DFT results

Compound & Symmetry & Case & experimental value & Method & Result \\
\hline
anatase (titania) & - & - & - & DFT-r2SCAN & largest eigenvalue of κ_lat (r2SCAN, phonon BTE, T = 300 K) 11.92 W m⁻¹ K⁻¹; Λ at κ_cum/κL = 0.5 (r2SCAN phonon BTE, 300 K) 22.4 nm; directionally averaged lattice thermal conductivity κl at 300 K for a monoisotopic composition (Peierls–Boltzmann equation, r2SCAN) 9.92 W m⁻¹ K⁻¹; relative weight of four-phonon processes in the scattering of heat-conducting phonons at 300 K (r2SCAN Boltzmann transport) 12 % \\
rhombohedral LuNa4O2F3 & R-3m, no. 166 & temperature: 300 & - & DFT-r2SCAN & largest eigenvalue of κ_lat (r2SCAN, phonon BTE, T = 300 K) 9.76 W m⁻¹ K⁻¹; κ_lat along the lowest-conductivity axis (T = 300 K, r²SCAN) 1.79 W m⁻¹ K⁻¹; lattice thermal conductivity anisotropy κ_max/κ_min at 300 K (r2SCAN) 5.4; directionally averaged lattice thermal conductivity κl at 300 K for a monoisotopic composition (Peierls–Boltzmann equation, r2SCAN) 7.10 W m⁻¹ K⁻¹; mean relative phonon linewidth at 300 K (BTE, r2SCAN) 2.5 %; Λ at κ_cum/κL = 0.5 (r2SCAN phonon BTE, 300 K) 13.2 nm \\
Si3O4NCl & Cm & temperature: 300 & - & DFT-r2SCAN & largest eigenvalue of κ_lat (r2SCAN, phonon BTE, T = 300 K) 16.90 W m⁻¹ K⁻¹; smallest principal value of the lattice thermal conductivity tensor at 300 K from the Boltzmann transport equation with r²SCAN 13.42 W m⁻¹ K⁻¹; ratio of maximum to minimum directional lattice thermal conductivity at 300 K from the Boltzmann transport equation with the r2SCAN functional 1.26; directionally averaged lattice thermal conductivity κl at 300 K for a monoisotopic composition (Peierls–Boltzmann equation, r2SCAN) 15.24 W m⁻¹ K⁻¹; r2SCAN average phonon linewidth-to-frequency ratio at 300 K 0.9 %; Wigner coherence term as a fraction of the total lattice thermal conductivity at 300 K (r2SCAN, Boltzmann transport) 1 % \\
tetragonal GaTlBr2F2 & P4/mmm, no. 123 & temperature: 300 & - & DFT-r2SCAN & largest eigenvalue of κ_lat (r2SCAN, phonon BTE, T = 300 K) 1.97 W m⁻¹ K⁻¹; smallest principal value of the lattice thermal conductivity tensor at 300 K from the Boltzmann transport equation with r²SCAN 0.70 W m⁻¹ K⁻¹; ratio of maximum to minimum directional lattice thermal conductivity at 300 K from the Boltzmann transport equation with the r2SCAN functional 2.81; directionally averaged lattice thermal conductivity κl at 300 K for a monoisotopic composition (Peierls–Boltzmann equation, r2SCAN) 1.55 W m⁻¹ K⁻¹; r2SCAN average phonon linewidth-to-frequency ratio at 300 K 7.9 %; proportion of the phonon thermal conductivity due to interband tunnelling at 300 K in r2SCAN 12 % \\
orthorhombic PtKSbO4 & Pnma, no. 62 & temperature: 300 & - & DFT-r2SCAN & largest eigenvalue of κ_lat (r2SCAN, phonon BTE, T = 300 K) 14.74 W m⁻¹ K⁻¹; directionally averaged lattice thermal conductivity κl at 300 K for a monoisotopic composition (Peierls–Boltzmann equation, r2SCAN) 7.19 W m⁻¹ K⁻¹; relative weight of four-phonon processes in the scattering of heat-conducting phonons at 300 K (r2SCAN Boltzmann transport) 9 %; Λ at κ_cum/κL = 0.5 (r2SCAN phonon BTE, 300 K) 18.2 nm; κph,a (300 K, r2SCAN BTE) 0.85 W m⁻¹ K⁻¹; κL along b at 300 K (r2SCAN, phonon BTE) 14.74 W m⁻¹ K⁻¹ \\
LiAlP2S6 & Fdd2 & temperature: 300 & - & DFT-r2SCAN & largest eigenvalue of κ_lat (r2SCAN, phonon BTE, T = 300 K) 1.56 W m⁻¹ K⁻¹; directionally averaged lattice thermal conductivity κl at 300 K for a monoisotopic composition (Peierls–Boltzmann equation, r2SCAN) 1.19 W m⁻¹ K⁻¹; relative weight of four-phonon processes in the scattering of heat-conducting phonons at 300 K (r2SCAN Boltzmann transport) 14 %; Λ at κ_cum/κL = 0.5 (r2SCAN phonon BTE, 300 K) 8.5 nm \\
orthorhombic strontium plumbate & Cmcm, no. 63 & temperature: 300 & - & DFT-r2SCAN & largest eigenvalue of κ_lat (r2SCAN, phonon BTE, T = 300 K) 11.84 W m⁻¹ K⁻¹; κ_lat along the lowest-conductivity axis (T = 300 K, r²SCAN) 5.61 W m⁻¹ K⁻¹; lattice thermal conductivity anisotropy κ_max/κ_min at 300 K (r2SCAN) 2.1; directionally averaged lattice thermal conductivity κl at 300 K for a monoisotopic composition (Peierls–Boltzmann equation, r2SCAN) 8.37 W m⁻¹ K⁻¹; mean relative phonon linewidth at 300 K (BTE, r2SCAN) 2.1 %; Λ at κ_cum/κL = 0.5 (r2SCAN phonon BTE, 300 K) 24.1 nm \\
ZnCN2 & Cmc21 & temperature: 300 & - & DFT-r2SCAN & largest eigenvalue of κ_lat (r2SCAN, phonon BTE, T = 300 K) 14.69 W m⁻¹ K⁻¹; κ_lat along the lowest-conductivity axis (T = 300 K, r²SCAN) 9.74 W m⁻¹ K⁻¹; lattice thermal conductivity anisotropy κ_max/κ_min at 300 K (r2SCAN) 1.5; directionally averaged lattice thermal conductivity κl at 300 K for a monoisotopic composition (Peierls–Boltzmann equation, r2SCAN) 12.47 W m⁻¹ K⁻¹; mean relative phonon linewidth at 300 K (BTE, r2SCAN) 1.8 %; Wigner coherence term as a fraction of the total lattice thermal conductivity at 300 K (r2SCAN, Boltzmann transport) 1 % \\
rhombohedral RhAlO3 & R3m, no. 160 & temperature: 300, grain: 20 & - & DFT-r2SCAN & largest eigenvalue of κ_lat (r2SCAN, phonon BTE, T = 300 K) 111.84 W m⁻¹ K⁻¹; smallest principal value of the lattice thermal conductivity tensor at 300 K from the Boltzmann transport equation with r²SCAN 47.50 W m⁻¹ K⁻¹; ratio of maximum to minimum directional lattice thermal conductivity at 300 K from the Boltzmann transport equation with the r2SCAN functional 2.35; directionally averaged lattice thermal conductivity κl at 300 K for a monoisotopic composition (Peierls–Boltzmann equation, r2SCAN) 90.51 W m⁻¹ K⁻¹; mean relative phonon linewidth at 300 K (BTE, r2SCAN) 0.4 %; Wigner coherence term as a fraction of the total lattice thermal conductivity at 300 K (r2SCAN, Boltzmann transport) 0.0 % \\
hexagonal LaSrBr5 & P6_3/m, no. 176 & - & - & DFT-r2SCAN & largest eigenvalue of κ_lat (r2SCAN, phonon BTE, T = 300 K) 0.80 W m⁻¹ K⁻¹; Λ at κ_cum/κL = 0.5 (r2SCAN phonon BTE, 300 K) 13.5 nm; directionally averaged lattice thermal conductivity κl at 300 K for a monoisotopic composition (Peierls–Boltzmann equation, r2SCAN) 0.72 W m⁻¹ K⁻¹; relative weight of four-phonon processes in the scattering of heat-conducting phonons at 300 K (r2SCAN Boltzmann transport) 5 % \\
CaI2 & Pbcn & temperature: 300 & - & r²SCAN+rVV10 & largest eigenvalue of κ_lat (r2SCAN, phonon BTE, T = 300 K) 0.91 W m⁻¹ K⁻¹; smallest principal value of the lattice thermal conductivity tensor at 300 K from the Boltzmann transport equation with r²SCAN 0.80 W m⁻¹ K⁻¹; ratio of maximum to minimum directional lattice thermal conductivity at 300 K from the Boltzmann transport equation with the r2SCAN functional 1.14; directionally averaged lattice thermal conductivity κl at 300 K for a monoisotopic composition (Peierls–Boltzmann equation, r2SCAN) 0.85 W m⁻¹ K⁻¹; average frequency-normalised phonon broadening at 300 K from r2SCAN including dispersion interactions 2.9 %; relative coherence contribution to the lattice thermal conductivity at 300 K (dispersion-corrected r2SCAN) 14 % \\
TiPN3 & Cc & temperature: 300 & - & DFT-r2SCAN & largest eigenvalue of κ_lat (r2SCAN, phonon BTE, T = 300 K) 52.67 W m⁻¹ K⁻¹; directionally averaged lattice thermal conductivity κl at 300 K for a monoisotopic composition (Peierls–Boltzmann equation, r2SCAN) 39.88 W m⁻¹ K⁻¹; relative weight of four-phonon processes in the scattering of heat-conducting phonons at 300 K (r2SCAN Boltzmann transport) 3 %; Λ at κ_cum/κL = 0.5 (r2SCAN phonon BTE, 300 K) 197.4 nm \\
MgPt(BO3)2 & R-3 & temperature: 300, grain: 20 & - & DFT-r2SCAN & largest eigenvalue of κ_lat (r2SCAN, phonon BTE, T = 300 K) 32.35 W m⁻¹ K⁻¹; smallest principal value of the lattice thermal conductivity tensor at 300 K from the Boltzmann transport equation with r²SCAN 16.04 W m⁻¹ K⁻¹; ratio of maximum to minimum directional lattice thermal conductivity at 300 K from the Boltzmann transport equation with the r2SCAN functional 2.02; directionally averaged lattice thermal conductivity κl at 300 K for a monoisotopic composition (Peierls–Boltzmann equation, r2SCAN) 27.64 W m⁻¹ K⁻¹; mean relative phonon linewidth at 300 K (BTE, r2SCAN) 0.6 %; Λ at κ_cum/κL = 0.5 (r2SCAN phonon BTE, 300 K) 95.2 nm \\
hexagonal AlScCO & P6_3mc, no. 186 & - & - & DFT-r2SCAN & largest eigenvalue of κ_lat (r2SCAN, phonon BTE, T = 300 K) 27.70 W m⁻¹ K⁻¹; Λ at κ_cum/κL = 0.5 (r2SCAN phonon BTE, 300 K) 55.6 nm; directionally averaged lattice thermal conductivity κl at 300 K for a monoisotopic composition (Peierls–Boltzmann equation, r2SCAN) 26.38 W m⁻¹ K⁻¹; relative weight of four-phonon processes in the scattering of heat-conducting phonons at 300 K (r2SCAN Boltzmann transport) 3 % \\
tetragonal Ru2Fe4Ti3Si3 & I4/mmm, no. 139 & temperature: 300 & - & DFT-r2SCAN & largest eigenvalue of κ_lat (r2SCAN, phonon BTE, T = 300 K) 36.47 W m⁻¹ K⁻¹; κ_lat along the lowest-conductivity axis (T = 300 K, r²SCAN) 22.39 W m⁻¹ K⁻¹; lattice thermal conductivity anisotropy κ_max/κ_min at 300 K (r2SCAN) 1.6; directionally averaged lattice thermal conductivity κl at 300 K for a monoisotopic composition (Peierls–Boltzmann equation, r2SCAN) 36.94 W m⁻¹ K⁻¹; mean relative phonon linewidth at 300 K (BTE, r2SCAN) 0.2 %; Wigner coherence term as a fraction of the total lattice thermal conductivity at 300 K (r2SCAN, Boltzmann transport) 1 % \\
hexagonal RhCuO2 & P6_3/mmc, no. 194 & temperature: 300 & - & DFT-r2SCAN & largest eigenvalue of κ_lat (r2SCAN, phonon BTE, T = 300 K) 86.60 W m⁻¹ K⁻¹; directionally averaged lattice thermal conductivity κl at 300 K for a monoisotopic composition (Peierls–Boltzmann equation, r2SCAN) 88.30 W m⁻¹ K⁻¹; relative weight of four-phonon processes in the scattering of heat-conducting phonons at 300 K (r2SCAN Boltzmann transport) 13 %; Λ at κ_cum/κL = 0.5 (r2SCAN phonon BTE, 300 K) 126.6 nm \\
monoclinic Sn3Cu2Tl2Se8 & C2/m, no. 12 & temperature: 300 & - & DFT-r2SCAN & largest eigenvalue of κ_lat (r2SCAN, phonon BTE, T = 300 K) 0.99 W m⁻¹ K⁻¹; directionally averaged lattice thermal conductivity κl at 300 K for a monoisotopic composition (Peierls–Boltzmann equation, r2SCAN) 0.72 W m⁻¹ K⁻¹; r2SCAN average phonon linewidth-to-frequency ratio at 300 K 4.8 %; proportion of the phonon thermal conductivity due to interband tunnelling at 300 K in r2SCAN 22 %; relative weight of four-phonon processes in the scattering of heat-conducting phonons at 300 K (r2SCAN Boltzmann transport) 17 %; Λ at κ_cum/κL = 0.5 (r2SCAN phonon BTE, 300 K) 4.7 nm \\
zinc blende boron arsenide & - & temperature: 300 & thermal conductivity = 1300 W/(m K) (zincblende, single crystal, 298 K) & DFT-r2SCAN & largest eigenvalue of κ_lat (r2SCAN, phonon BTE, T = 300 K) 1404.5 W m⁻¹ K⁻¹; directionally averaged lattice thermal conductivity κl at 300 K for a monoisotopic composition (Peierls–Boltzmann equation, r2SCAN) 1649.56 W m⁻¹ K⁻¹; relative weight of four-phonon processes in the scattering of heat-conducting phonons at 300 K (r2SCAN Boltzmann transport) 24 %; Λ at κ_cum/κL = 0.5 (r2SCAN phonon BTE, 300 K) 1288.1 nm; κph,a (300 K, r2SCAN BTE) 1404.5 W m⁻¹ K⁻¹; κL along b at 300 K (r2SCAN, phonon BTE) 1404.5 W m⁻¹ K⁻¹ \\
hexagonal actinium tribromide & P6_3/m, no. 176 & temperature: 300 & - & r²SCAN+rVV10 & largest eigenvalue of κ_lat (r2SCAN, phonon BTE, T = 300 K) 2.33 W m⁻¹ K⁻¹; smallest principal value of the lattice thermal conductivity tensor at 300 K from the Boltzmann transport equation with r²SCAN 1.30 W m⁻¹ K⁻¹; ratio of maximum to minimum directional lattice thermal conductivity at 300 K from the Boltzmann transport equation with the r2SCAN functional 1.79; directionally averaged lattice thermal conductivity κl at 300 K for a monoisotopic composition (Peierls–Boltzmann equation, r2SCAN) 1.65 W m⁻¹ K⁻¹; mean relative phonon linewidth at 300 K (BTE, r2SCAN) 1.9 %; Wigner coherence term as a fraction of the total lattice thermal conductivity at 300 K (r2SCAN, Boltzmann transport) 7 % \\
cubic IrPS & P2_13, no. 198 & temperature: 300 & - & DFT-r2SCAN & largest eigenvalue of κ_lat (r2SCAN, phonon BTE, T = 300 K) 51.77 W m⁻¹ K⁻¹; smallest principal value of the lattice thermal conductivity tensor at 300 K from the Boltzmann transport equation with r²SCAN 51.77 W m⁻¹ K⁻¹; ratio of maximum to minimum directional lattice thermal conductivity at 300 K from the Boltzmann transport equation with the r2SCAN functional 1.00; directionally averaged lattice thermal conductivity κl at 300 K for a monoisotopic composition (Peierls–Boltzmann equation, r2SCAN) 52.86 W m⁻¹ K⁻¹; mean relative phonon linewidth at 300 K (BTE, r2SCAN) 0.2 %; Wigner coherence term as a fraction of the total lattice thermal conductivity at 300 K (r2SCAN, Boltzmann transport) 0.0 % \\
monoclinic InScAu2S4 & P2/m, no. 10 & temperature: 300 & - & DFT-r2SCAN & largest eigenvalue of κ_lat (r2SCAN, phonon BTE, T = 300 K) 10.18 W m⁻¹ K⁻¹; κ_lat along the lowest-conductivity axis (T = 300 K, r²SCAN) 3.93 W m⁻¹ K⁻¹; lattice thermal conductivity anisotropy κ_max/κ_min at 300 K (r2SCAN) 2.6; directionally averaged lattice thermal conductivity κl at 300 K for a monoisotopic composition (Peierls–Boltzmann equation, r2SCAN) 6.41 W m⁻¹ K⁻¹; relative weight of four-phonon processes in the scattering of heat-conducting phonons at 300 K (r2SCAN Boltzmann transport) 13 %; Λ at κ_cum/κL = 0.5 (r2SCAN phonon BTE, 300 K) 66.6 nm \\
CeThN2Te & P4/nmm & temperature: 300 & - & DFT-r2SCAN & largest eigenvalue of κ_lat (r2SCAN, phonon BTE, T = 300 K) 11.67 W m⁻¹ K⁻¹; κ_lat along the lowest-conductivity axis (T = 300 K, r²SCAN) 1.90 W m⁻¹ K⁻¹; lattice thermal conductivity anisotropy κ_max/κ_min at 300 K (r2SCAN) 6.2; directionally averaged lattice thermal conductivity κl at 300 K for a monoisotopic composition (Peierls–Boltzmann equation, r2SCAN) 8.55 W m⁻¹ K⁻¹; r2SCAN average phonon linewidth-to-frequency ratio at 300 K 1.2 %; Wigner coherence term as a fraction of the total lattice thermal conductivity at 300 K (r2SCAN, Boltzmann transport) 2 % \\
tetragonal TiCu4Te4 & I-42m, no. 121 & temperature: 300 & - & DFT-r2SCAN & largest eigenvalue of κ_lat (r2SCAN, phonon BTE, T = 300 K) 3.95 W m⁻¹ K⁻¹; directionally averaged lattice thermal conductivity κl at 300 K for a monoisotopic composition (Peierls–Boltzmann equation, r2SCAN) 3.77 W m⁻¹ K⁻¹; relative weight of four-phonon processes in the scattering of heat-conducting phonons at 300 K (r2SCAN Boltzmann transport) 10 %; Λ at κ_cum/κL = 0.5 (r2SCAN phonon BTE, 300 K) 83.1 nm; κph,a (300 K, r2SCAN BTE) 3.95 W m⁻¹ K⁻¹; κL along b at 300 K (r2SCAN, phonon BTE) 3.95 W m⁻¹ K⁻¹ \\
orthorhombic yttria & Pbcn, no. 60 & temperature: 300 & - & DFT-r2SCAN & largest eigenvalue of κ_lat (r2SCAN, phonon BTE, T = 300 K) 9.19 W m⁻¹ K⁻¹; directionally averaged lattice thermal conductivity κl at 300 K for a monoisotopic composition (Peierls–Boltzmann equation, r2SCAN) 8.56 W m⁻¹ K⁻¹; r2SCAN average phonon linewidth-to-frequency ratio at 300 K 2.1 %; relative weight of four-phonon processes in the scattering of heat-conducting phonons at 300 K (r2SCAN Boltzmann transport) 3 %; Λ at κ_cum/κL = 0.5 (r2SCAN phonon BTE, 300 K) 61.4 nm \\
monoclinic TiLi4GeO6 & Cm, no. 8 & temperature: 300 & - & DFT-r2SCAN & largest eigenvalue of κ_lat (r2SCAN, phonon BTE, T = 300 K) 13.85 W m⁻¹ K⁻¹; directionally averaged lattice thermal conductivity κl at 300 K for a monoisotopic composition (Peierls–Boltzmann equation, r2SCAN) 11.40 W m⁻¹ K⁻¹; relative weight of four-phonon processes in the scattering of heat-conducting phonons at 300 K (r2SCAN Boltzmann transport) 6 %; Λ at κ_cum/κL = 0.5 (r2SCAN phonon BTE, 300 K) 39.8 nm \\
monoclinic Sr2NaIO6 & P2_1/c, no. 14 & temperature: 300 & - & DFT-r2SCAN & largest eigenvalue of κ_lat (r2SCAN, phonon BTE, T = 300 K) 2.15 W m⁻¹ K⁻¹; smallest principal value of the lattice thermal conductivity tensor at 300 K from the Boltzmann transport equation with r²SCAN 1.61 W m⁻¹ K⁻¹; ratio of maximum to minimum directional lattice thermal conductivity at 300 K from the Boltzmann transport equation with the r2SCAN functional 1.33; directionally averaged lattice thermal conductivity κl at 300 K for a monoisotopic composition (Peierls–Boltzmann equation, r2SCAN) 1.90 W m⁻¹ K⁻¹; mean relative phonon linewidth at 300 K (BTE, r2SCAN) 3.0 %; Wigner coherence term as a fraction of the total lattice thermal conductivity at 300 K (r2SCAN, Boltzmann transport) 13 % \\
orthorhombic CuNa2RbO2 & Pnnm, no. 58 & temperature: 300 & - & DFT-r2SCAN & largest eigenvalue of κ_lat (r2SCAN, phonon BTE, T = 300 K) 1.69 W m⁻¹ K⁻¹; smallest principal value of the lattice thermal conductivity tensor at 300 K from the Boltzmann transport equation with r²SCAN 1.58 W m⁻¹ K⁻¹; ratio of maximum to minimum directional lattice thermal conductivity at 300 K from the Boltzmann transport equation with the r2SCAN functional 1.07; directionally averaged lattice thermal conductivity κl at 300 K for a monoisotopic composition (Peierls–Boltzmann equation, r2SCAN) 1.63 W m⁻¹ K⁻¹; r2SCAN average phonon linewidth-to-frequency ratio at 300 K 4.8 %; proportion of the phonon thermal conductivity due to interband tunnelling at 300 K in r2SCAN 15 % \\
LiCu2VS4 & Fmm2 & temperature: 300 & - & DFT-r2SCAN & largest eigenvalue of κ_lat (r2SCAN, phonon BTE, T = 300 K) 7.87 W m⁻¹ K⁻¹; directionally averaged lattice thermal conductivity κl at 300 K for a monoisotopic composition (Peierls–Boltzmann equation, r2SCAN) 5.64 W m⁻¹ K⁻¹; relative weight of four-phonon processes in the scattering of heat-conducting phonons at 300 K (r2SCAN Boltzmann transport) 18 %; Λ at κ_cum/κL = 0.5 (r2SCAN phonon BTE, 300 K) 45.8 nm \\
monoclinic ThSmN2Br & P2/m, no. 10 & - & - & DFT-r2SCAN & largest eigenvalue of κ_lat (r2SCAN, phonon BTE, T = 300 K) 9.07 W m⁻¹ K⁻¹; Λ at κ_cum/κL = 0.5 (r2SCAN phonon BTE, 300 K) 34.5 nm; directionally averaged lattice thermal conductivity κl at 300 K for a monoisotopic composition (Peierls–Boltzmann equation, r2SCAN) 6.07 W m⁻¹ K⁻¹; relative weight of four-phonon processes in the scattering of heat-conducting phonons at 300 K (r2SCAN Boltzmann transport) 13 % \\
monoclinic RbSbO2 & C2/c, no. 15 & temperature: 300 & - & DFT-r2SCAN & largest eigenvalue of κ_lat (r2SCAN, phonon BTE, T = 300 K) 3.24 W m⁻¹ K⁻¹; directionally averaged lattice thermal conductivity κl at 300 K for a monoisotopic composition (Peierls–Boltzmann equation, r2SCAN) 1.79 W m⁻¹ K⁻¹; relative weight of four-phonon processes in the scattering of heat-conducting phonons at 300 K (r2SCAN Boltzmann transport) 18 %; Λ at κ_cum/κL = 0.5 (r2SCAN phonon BTE, 300 K) 11.8 nm \\
hexagonal Zn3YN3 & P6_3/mmc, no. 194 & temperature: 300 & - & DFT-r2SCAN & largest eigenvalue of κ_lat (r2SCAN, phonon BTE, T = 300 K) 7.17 W m⁻¹ K⁻¹; directionally averaged lattice thermal conductivity κl at 300 K for a monoisotopic composition (Peierls–Boltzmann equation, r2SCAN) 6.73 W m⁻¹ K⁻¹; relative weight of four-phonon processes in the scattering of heat-conducting phonons at 300 K (r2SCAN Boltzmann transport) 9 %; Λ at κ_cum/κL = 0.5 (r2SCAN phonon BTE, 300 K) 12.6 nm \\
cubic RbCs2SbO3 & P2_13, no. 198 & temperature: 300 & - & DFT-r2SCAN & largest eigenvalue of κ_lat (r2SCAN, phonon BTE, T = 300 K) 0.57 W m⁻¹ K⁻¹; directionally averaged lattice thermal conductivity κl at 300 K for a monoisotopic composition (Peierls–Boltzmann equation, r2SCAN) 0.57 W m⁻¹ K⁻¹; relative weight of four-phonon processes in the scattering of heat-conducting phonons at 300 K (r2SCAN Boltzmann transport) 12 %; Λ at κ_cum/κL = 0.5 (r2SCAN phonon BTE, 300 K) 16.2 nm \\